Calculated properties

Mn3Sb2As (P63/mmc) by r2SCAN meta-GGA -> net moment 1.87 μB/atom
Pt2SnSi (P212121) by r2SCAN meta-GGA -> net moment 0.00 μB/atom
Ca2Ru(CN)4 (P-1, No. 2) by r2SCAN meta-GGA (remark: the magnetic order is undecided) -> net moment 0.01 μB/atom
AgAuS (P21) by r2SCAN meta-GGA -> net moment 0.00 μB/atom